| Compound | System | Method | Remark | Mass-weighted displacement ΔQ between the charge states (+1/0) [amu^½ Å] | Largest displacement of an atom between the charge states (+1/0) [Å] |
|---|---|---|---|---|---|
| m-HfO$_2$ | cobalt-for-hafnium substitution, total magnetic moment 2 μB for q = +1 and 3 μB for q = 0, metastable configuration at q = 0 | r2SCAN | the same atoms are lower as another defect; the spin is unsure | 2.80 | 0.32 |